Computed values

Within the study of a defect (r2SCAN, against HSE06's band edges), O vacancy in PbZrO3 (Amm2) is found to have an E_f(V_O) at E_F = E_VBM + E_g/2 in the O-poor limit of 0.61 eV.